DFT results

compound & symmetry & functional & result & observed \\
\hline
MnIn24Si23O72 & P312 & DFT (r2SCAN) & density 4.76 g/cm³; energy above competing phases 80 meV/atom; cohesive energy 5.45 eV/atom & - \\
Na$_3$Ca$_3$AlP$_4$ & P6$_3$mc & DFT (r2SCAN) & density 2.21 g/cm³; energy above competing phases -36 meV/atom; cohesive energy 3.45 eV/atom & Na3Ca3AlP4 (phase not stated): density = 2.21 g/cm³ (200 K, hexagonal, X-ray density) \\
beta-gallium telluride & - & r²SCAN+rVV10 & density 5.38 g/cm³; energy above competing phases -83 meV/atom; cohesive energy 3.18 eV/atom & GaTe (monoclinic, C2/m): density = 5.44 g/cm³ \\
InAl$_2$P$_3$ & Cc & DFT (r2SCAN) & density 3.28 g/cm³; energy above competing phases 3 meV/atom; cohesive energy 3.91 eV/atom & - \\
SrSc$_2$Pt$_3$ & Pnma & DFT (r2SCAN) & density 10.19 g/cm³; energy above competing phases 102 meV/atom; cohesive energy 5.56 eV/atom; states at Fermi level 0.53 per eV per atom & - \\
MgHfBr$_6$ & P$\bar{3}$1c & r²SCAN+rVV10 & density 4.78 g/cm³; energy above competing phases -13 meV/atom; cohesive energy 3.81 eV/atom & - \\
Sr4Cu2O7 & P21/c & DFT (r2SCAN) & density 5.45 g/cm³; energy above competing phases -33 meV/atom; cohesive energy 4.88 eV/atom & - \\
Ca$_4$CdO$_5$ & I4/m & DFT (r2SCAN) & density 4.31 g/cm³; energy above competing phases 0 meV/atom; cohesive energy 5.20 eV/atom & - \\
infinite-layer CaCuO$_2$ & - & r²SCAN+U & density 4.82 g/cm³; energy above competing phases 13 meV/atom & - \\
SrAc5Se8 & I-4 & r²SCAN+rVV10 & density 7.55 g/cm³; energy above competing phases 5 meV/atom; cohesive energy 5.41 eV/atom; states at Fermi level 0.52 per eV per atom & - \\
LaAu$_3$Al$_4$ & P4/mmm & DFT (r2SCAN) & density 8.72 g/cm³; energy above competing phases 1 meV/atom; states at Fermi level 0.44 per eV per atom & - \\
Ca$_4$N$_2$S & Cmcm & r²SCAN+rVV10 & density 2.80 g/cm³; energy above competing phases 12 meV/atom; cohesive energy 4.49 eV/atom & - \\
MoGeAs & C2/m & DFT (r2SCAN) & density 7.98 g/cm³; energy above competing phases 55 meV/atom; cohesive energy 4.28 eV/atom; states at Fermi level 0.11 per eV per atom & - \\
CrP$_2$O$_7$ & P2$_1$ & r²SCAN+U & density 3.04 g/cm³; energy above competing phases 24 meV/atom & - \\
CsMg$_4$P$_3$ & P4/mmm & r²SCAN+rVV10 & density 2.70 g/cm³; energy above competing phases -1 meV/atom; cohesive energy 3.15 eV/atom & - \\
CrW$_{17}$Se$_{36}$ & P$\bar{6}$m2 & HSE06+D3 & density 9.68 g/cm³; energy above competing phases 31 meV/atom & - \\
lithium pyroarsenate & P$\bar{1}$ & DFT (r2SCAN) & density 3.19 g/cm³; energy above competing phases 8 meV/atom; cohesive energy 4.39 eV/atom & - \\
Ce2Ni4Ga3 & C2/m & DFT (r2SCAN) & density 7.90 g/cm³; energy above competing phases 192 meV/atom; cohesive energy 4.26 eV/atom; states at Fermi level 1.19 per eV per atom & - \\
Hf$_2$Zr$_3$N$_4$ & P$\bar{3}$m1 & DFT (r2SCAN) & density 9.58 g/cm³; energy above competing phases 38 meV/atom; cohesive energy 7.19 eV/atom; states at Fermi level 0.45 per eV per atom & - \\
Hf$_3$TaO & Pm$\bar{3}$m & DFT (r2SCAN) & density 13.93 g/cm³; energy above competing phases 94 meV/atom; cohesive energy 7.06 eV/atom; states at Fermi level 0.43 per eV per atom & - \\
RbFe$_2$Se$_3$ & Cmcm & DFT (r2SCAN) & density 4.43 g/cm³; energy above competing phases -35 meV/atom; cohesive energy 3.75 eV/atom & - \\
Cs$_2$MnF$_8$ & Pnma & r²SCAN+rVV10 & density 4.31 g/cm³; energy above competing phases 253 meV/atom; cohesive energy 3.37 eV/atom & - \\
Ag$_2$CuFeO$_4$ & P2/m & r²SCAN+U & density 6.85 g/cm³; energy above competing phases 20 meV/atom & - \\
NaTaSiO$_5$ & C2/c & DFT (r2SCAN) & density 5.32 g/cm³; energy above competing phases -18 meV/atom; cohesive energy 6.43 eV/atom & - \\
NiPt$_3$ & R$\bar{3}$m & DFT (r2SCAN) & density 18.54 g/cm³; energy above competing phases 3 meV/atom; cohesive energy 5.52 eV/atom; states at Fermi level 0.77 per eV per atom & - \\
PbTiS$_2$ & R$\bar{3}$m & DFT (r2SCAN) & density 5.88 g/cm³; energy above competing phases 3 meV/atom; states at Fermi level 0.53 per eV per atom & - \\
CoSbS & P213 & DFT (r2SCAN) & density 7.12 g/cm³; energy above competing phases 21 meV/atom; cohesive energy 3.76 eV/atom & density = 7.08 g/cm³ (ullmannite type, 298 K, high-pressure modification, X-ray density) \\
monoclinic CuMnO$_2$ & - & DFT (r2SCAN) & density 5.46 g/cm³; energy above competing phases -3 meV/atom; cohesive energy 4.72 eV/atom & density = 5.34 g/cm³ (crednerite) \\
CuSi23O48 & C2 & DFT (r2SCAN) & density 2.69 g/cm³; energy above competing phases 46 meV/atom; cohesive energy 6.31 eV/atom & - \\
Pt$_2$InS$_3$ & P$\bar{3}$m1 & r²SCAN+rVV10 & density 8.78 g/cm³; energy above competing phases 83 meV/atom; cohesive energy 4.52 eV/atom; states at Fermi level 0.29 per eV per atom & - \\
FeIrBr$_6$ & P$\bar{3}$1c & r²SCAN+rVV10 & density 5.70 g/cm³; energy above competing phases -5 meV/atom; cohesive energy 3.19 eV/atom & - \\
Y5In3 & P63/mcm & r²SCAN+rVV10 & density 5.64 g/cm³; energy above competing phases 25 meV/atom; cohesive energy 4.25 eV/atom; states at Fermi level 1.18 per eV per atom & - \\